Simulation summary

DFT (r2SCAN) gives α-titanium (space group P6_3/mmc, no. 194) a one-dimensional r.m.s. amplitude of vibration of titanium atoms at 0 K of 0.046 Å.
DFT (r2SCAN) predicts that Sc2 Te1 (space group Pnma, no. 62) has a one-dimensional r.m.s. amplitude of vibration of scandium atoms at 0 K of 0.049 Å and a one-dimensional r.m.s. amplitude of vibration of tellurium atoms at 0 K of 0.036 Å.
r2SCAN+U predicts that Mg1 Mn1 O4 Zn1 (space group Imma, no. 74) has a one-dimensional r.m.s. amplitude of vibration of magnesium atoms at 0 K of 0.047 Å, a one-dimensional r.m.s. amplitude of vibration of zinc atoms at 0 K of 0.040 Å, a one-dimensional r.m.s. amplitude of vibration of manganese atoms at 0 K of 0.034 Å and a one-dimensional r.m.s. amplitude of vibration of oxygen atoms at 0 K of 0.050 Å.
DFT (r2SCAN) gives Sr1 Zn2 (space group Imma, no. 74) a one-dimensional r.m.s. amplitude of vibration of strontium atoms at 0 K of 0.047 Å and a one-dimensional r.m.s. amplitude of vibration of zinc atoms at 0 K of 0.053 Å.
DFT (r2SCAN) predicts that Ca2 O6 Sn1 Zr1 (space group R3, no. 146) has a one-dimensional r.m.s. amplitude of vibration of calcium atoms at 0 K of 0.048 Å, a one-dimensional r.m.s. amplitude of vibration of zirconium atoms at 0 K of 0.032 Å, a one-dimensional r.m.s. amplitude of vibration of tin atoms at 0 K of 0.029 Å and a one-dimensional r.m.s. amplitude of vibration of oxygen atoms at 0 K of 0.057 Å.
DFT (r2SCAN) gives Dy3 Ga1 Ni1 S7 (space group P6_3, no. 173) a one-dimensional r.m.s. amplitude of vibration of dysprosium atoms at 0 K of 0.036 Å, a one-dimensional r.m.s. amplitude of vibration of nickel atoms at 0 K of 0.046 Å, a one-dimensional r.m.s. amplitude of vibration of gallium atoms at 0 K of 0.042 Å and a one-dimensional r.m.s. amplitude of vibration of sulfur atoms at 0 K of 0.050 Å.
DFT (r2SCAN) predicts that thallous thiocyanate (TlSCN) (space group Pbcm, no. 57) has a one-dimensional r.m.s. amplitude of vibration of thallium atoms at 0 K of 0.051 Å, a one-dimensional r.m.s. amplitude of vibration of carbon atoms at 0 K of 0.077 Å, a one-dimensional r.m.s. amplitude of vibration of nitrogen atoms at 0 K of 0.095 Å and a one-dimensional r.m.s. amplitude of vibration of sulfur atoms at 0 K of 0.071 Å.
r2SCAN+rVV10 gives Mn1 Sb1 Se4 (space group C2/m, no. 12) a one-dimensional r.m.s. amplitude of vibration of manganese atoms at 0 K of 0.043 Å, a one-dimensional r.m.s. amplitude of vibration of antimony atoms at 0 K of 0.039 Å and a one-dimensional r.m.s. amplitude of vibration of selenium atoms at 0 K of 0.044 Å.
r2SCAN+U predicts that Bi1 In1 Mn1 O6 (space group P-31c, no. 163) has a one-dimensional r.m.s. amplitude of vibration of bismuth atoms at 0 K of 0.027 Å, a one-dimensional r.m.s. amplitude of vibration of manganese atoms at 0 K of 0.035 Å, a one-dimensional r.m.s. amplitude of vibration of indium atoms at 0 K of 0.033 Å and a one-dimensional r.m.s. amplitude of vibration of oxygen atoms at 0 K of 0.054 Å.
DFT (r2SCAN) gives strontium metagermanate (SrGeO3) (space group P2_12_12_1, no. 19) a one-dimensional r.m.s. amplitude of vibration of strontium atoms at 0 K of 0.043 Å, a one-dimensional r.m.s. amplitude of vibration of germanium atoms at 0 K of 0.038 Å and a one-dimensional r.m.s. amplitude of vibration of oxygen atoms at 0 K of 0.061 Å.
r2SCAN+rVV10 gives Cs2UO2Cl4 (space group C2/m) a one-dimensional r.m.s. amplitude of vibration of cesium atoms at 0 K of 0.051 Å, a one-dimensional r.m.s. amplitude of vibration of uranium atoms at 0 K of 0.037 Å, a one-dimensional r.m.s. amplitude of vibration of oxygen atoms at 0 K of 0.075 Å and a one-dimensional r.m.s. amplitude of vibration of chlorine atoms at 0 K of 0.067 Å.
r2SCAN+rVV10 gives Mn1 Rb2 Te2 (space group Ibam, no. 72) a one-dimensional r.m.s. amplitude of vibration of rubidium atoms at 0 K of 0.057 Å, a one-dimensional r.m.s. amplitude of vibration of manganese atoms at 0 K of 0.052 Å and a one-dimensional r.m.s. amplitude of vibration of tellurium atoms at 0 K of 0.047 Å.
DFT (r2SCAN) gives Ca2 La1 O6 Ru1 (space group P-1, no. 2) a one-dimensional r.m.s. amplitude of vibration of calcium atoms at 0 K of 0.049 Å, a one-dimensional r.m.s. amplitude of vibration of lanthanum atoms at 0 K of 0.034 Å, a one-dimensional r.m.s. amplitude of vibration of ruthenium atoms at 0 K of 0.030 Å and a one-dimensional r.m.s. amplitude of vibration of oxygen atoms at 0 K of 0.059 Å.
DFT (r2SCAN) gives CsCl-type HfRu a one-dimensional r.m.s. amplitude of vibration of hafnium atoms at 0 K of 0.028 Å and a one-dimensional r.m.s. amplitude of vibration of ruthenium atoms at 0 K of 0.031 Å.
DFT (r2SCAN) predicts that Al18 Mg3 Ta2 (space group Fd-3m, no. 227) has a one-dimensional r.m.s. amplitude of vibration of magnesium atoms at 0 K of 0.067 Å, a one-dimensional r.m.s. amplitude of vibration of tantalum atoms at 0 K of 0.026 Å and a one-dimensional r.m.s. amplitude of vibration of aluminum atoms at 0 K of 0.055 Å.
DFT (r2SCAN) gives Al9 Co3 Y2 (space group Cmcm, no. 63) a one-dimensional r.m.s. amplitude of vibration of yttrium atoms at 0 K of 0.037 Å, a one-dimensional r.m.s. amplitude of vibration of cobalt atoms at 0 K of 0.039 Å and a one-dimensional r.m.s. amplitude of vibration of aluminum atoms at 0 K of 0.050 Å.